Simulation summary

Cs2Hg2ZnSnSb4 [C222]; HSE06; magnetic moment per atom 0.0 μB/atom
ferroelectric LiTaO3 [R3c]; r2SCAN; magnetic moment per atom 0.0 μB/atom